Relaxed structures from a DFT study of H at the Σ9 (114)[1-10] symmetric tilt grain boundary in bcc W

They can include metastable forms and reference structures, such as a clean host or a free molecule. Learned potentials proposed many of the starting structures, and made any amorphous part.

A bicrystal and its third vector (HW136), relaxed in r2SCAN:
137
Lattice="8.9633 0 0.0002 0 9.507 0.0011 0.0006 0.003 26.097" pbc="T T T"
W 3.362 2.42 0.054
W 7.843 2.42 0.054
W 1.121 7.173 0.054
W 5.603 7.173 0.055
W 1.121 4.507 0.336
W 5.602 4.507 0.334
W 3.361 9.261 0.338
W 7.843 9.261 0.334
W 1.121 1.889 1.448
W 5.603 1.889 1.448
W 3.362 6.642 1.447
W 7.843 6.641 1.448
W 3.362 4.044 2.117
W 7.843 4.045 2.117
W 1.121 8.798 2.115
W 5.602 8.798 2.115
W 3.362 1.35 2.861
W 7.843 1.349 2.862
W 1.121 6.104 2.862
W 5.602 6.104 2.863
W 1.121 3.483 3.602
W 5.602 3.483 3.602
W 3.361 8.236 3.602
W 7.843 8.236 3.602
W 1.12 0.822 4.366
W 5.603 0.822 4.366
W 3.362 5.574 4.365
W 7.843 5.575 4.366
W 3.362 2.947 5.093
W 7.843 2.947 5.094
W 1.121 7.699 5.093
W 5.602 7.699 5.093
W 3.361 0.307 5.841
W 7.843 0.306 5.842
W 1.121 5.06 5.843
W 5.602 5.06 5.844
W 1.12 2.421 6.596
W 5.603 2.422 6.595
W 3.362 7.174 6.596
W 7.843 7.175 6.597
W 3.362 4.531 7.344
W 7.843 4.531 7.346
W 1.12 9.285 7.344
W 5.603 9.285 7.343
W 3.363 1.9 8.079
W 7.844 1.901 8.079
W 1.12 6.652 8.081
W 5.603 6.653 8.082
W 1.121 4.022 8.822
W 5.603 4.022 8.823
W 3.361 8.771 8.813
W 7.843 8.774 8.822
W 1.118 1.358 9.586
W 5.605 1.358 9.583
W 3.363 6.111 9.588
W 7.842 6.111 9.59
W 3.362 3.496 10.35
W 1.119 8.243 10.348
W 7.843 3.492 10.354
W 5.602 8.246 10.351
W 3.362 0.787 11.001
W 7.844 0.783 11.024
W 1.121 5.534 11.028
W 5.602 5.536 11.032
W 1.121 2.957 11.742
W 5.602 2.953 11.743
W 3.361 7.707 11.735
W 7.843 7.712 11.743
H 3.105 0.384 13.112
W 3.368 2.335 13.107
W 7.847 2.337 13.105
W 1.121 7.078 13.103
W 5.6 7.094 13.103
W 1.112 0.23 13.381
W 5.63 0.248 13.421
W 3.364 5.003 13.383
W 7.841 5.003 13.387
W 1.12 2.877 14.503
W 5.604 2.874 14.501
W 3.363 7.626 14.503
W 7.844 7.624 14.5
W 3.364 0.721 15.205
W 7.842 0.717 15.171
W 1.122 5.47 15.173
W 5.602 5.472 15.168
W 3.362 3.416 15.916
W 7.845 3.414 15.916
W 1.121 8.165 15.916
W 5.603 8.165 15.917
W 1.118 1.28 16.658
W 5.607 1.28 16.661
W 3.363 6.032 16.654
W 7.843 6.032 16.657
W 1.122 3.941 17.421
W 5.604 3.94 17.42
W 3.363 8.69 17.426
W 7.844 8.692 17.42
W 3.363 1.815 18.15
W 7.846 1.815 18.15
W 1.121 6.567 18.149
W 5.603 6.568 18.149
W 3.363 4.454 18.898
W 7.844 4.454 18.898
W 1.121 9.207 18.898
W 5.604 9.208 18.899
W 1.122 2.34 19.651
W 5.604 2.34 19.652
W 3.363 7.092 19.652
W 7.844 7.093 19.651
W 3.363 0.23 20.401
W 7.844 0.229 20.4
W 1.122 4.983 20.4
W 5.604 4.983 20.4
W 3.363 2.862 21.137
W 7.844 2.862 21.137
W 1.122 7.616 21.136
W 5.604 7.615 21.137
W 1.122 0.74 21.875
W 5.604 0.74 21.876
W 3.363 5.494 21.876
W 7.844 5.494 21.876
W 1.122 3.404 22.641
W 5.604 3.404 22.642
W 3.363 8.158 22.642
W 7.845 8.158 22.642
W 3.363 1.271 23.406
W 7.845 1.271 23.405
W 1.122 6.024 23.405
W 5.604 6.024 23.405
W 3.363 3.98 24.08
W 7.845 3.98 24.08
W 1.123 8.734 24.08
W 5.603 8.734 24.08
W 1.122 1.806 24.793
W 5.604 1.806 24.793
W 3.363 6.56 24.793
W 7.844 6.56 24.793

A bicrystal and its third vector (HW68), relaxed in r2SCAN:
69
Lattice="6.7224 -4.7535 -0.0007 2.2408 4.7535 0.001 0.001 0.0053 26.1128" pbc="T T T"
W 5.603 -2.334 0.054
W 3.361 2.421 0.054
W 3.362 -0.243 0.338
W 7.841 -0.245 0.336
W 1.121 1.888 1.447
W 5.603 1.889 1.447
W 1.121 -0.709 2.116
W 5.603 -0.71 2.117
W 5.603 -3.404 2.862
W 3.362 1.349 2.862
W 3.362 -1.271 3.602
W 7.844 -1.271 3.602
W 1.121 0.821 4.366
W 5.603 0.821 4.366
W 5.603 -1.808 5.093
W 3.362 2.945 5.094
W 3.362 0.306 5.843
W 7.844 0.306 5.843
W 3.362 -2.334 6.594
W 7.844 -2.333 6.597
W 1.121 -0.223 7.343
W 5.604 -0.224 7.343
W 5.604 -2.855 8.08
W 3.362 1.898 8.081
W 3.362 -0.738 8.815
W 7.844 -0.732 8.824
W 1.119 1.357 9.589
W 5.605 1.355 9.585
W 3.36 3.493 10.348
W 5.602 -1.262 10.353
W 3.363 0.783 11.008
W 7.844 0.785 11.032
W 3.362 -1.809 11.739
W 7.844 -1.795 11.747
W 5.608 -2.41 13.113
H 3.106 0.38 13.119
W 3.367 2.327 13.114
W 1.113 0.235 13.39
W 5.63 0.246 13.444
W 3.364 -1.878 14.513
W 7.846 -1.871 14.513
W 3.365 0.726 15.219
W 7.844 0.726 15.183
W 5.605 -1.332 15.929
W 3.363 3.424 15.929
W 1.121 1.287 16.672
W 5.608 1.287 16.674
W 3.365 -0.811 17.439
W 7.846 -0.807 17.434
W 5.606 -2.932 18.163
W 3.364 1.821 18.165
W 1.123 -0.293 18.911
W 5.606 -0.293 18.914
W 1.123 2.347 19.665
W 5.605 2.346 19.668
W 3.364 0.237 20.415
W 7.846 0.237 20.416
W 5.605 -1.884 21.151
W 3.364 2.869 21.152
W 1.124 0.748 21.89
W 5.605 0.748 21.891
W 3.364 -1.342 22.655
W 7.846 -1.342 22.656
W 5.605 -3.476 23.419
W 3.365 1.278 23.42
W 1.124 -0.766 24.095
W 5.605 -0.766 24.096
W 1.123 1.814 24.808
W 5.605 1.814 24.809

A bicrystal and its third vector (HW34), relaxed in r2SCAN:
35
Lattice="4.4816 0 0.0018 -2.2408 4.7535 -0.0024 0.0103 -0.0085 26.1611" pbc="T T T"
W -1.12 2.42 0.06
W 1.121 4.512 0.335
W 1.121 1.888 1.453
W -1.119 4.044 2.121
W 3.362 1.349 2.867
W 1.121 3.483 3.606
W 1.121 0.82 4.37
W -1.12 2.946 5.097
W 3.362 0.307 5.848
W 1.121 2.421 6.6
W -1.12 4.53 7.346
W 3.364 1.901 8.081
W 1.121 4.017 8.823
W 1.122 1.357 9.594
W -1.122 3.489 10.356
W 3.365 0.796 11.01
W 1.122 2.957 11.766
H 3.068 0.379 12.93
W 3.381 2.31 13.153
W 1.159 0.196 13.532
W 1.139 2.849 14.561
W 3.382 0.706 15.265
W -1.101 3.404 15.977
W 1.141 1.267 16.731
W 1.141 3.919 17.489
W 3.383 1.796 18.218
W -1.1 4.433 18.967
W 1.141 2.322 19.722
W 3.382 0.211 20.467
W -1.1 2.844 21.205
W 1.141 0.721 21.943
W 1.142 3.385 22.711
W 3.382 1.251 23.472
W -1.099 3.96 24.149
W 1.142 1.786 24.859
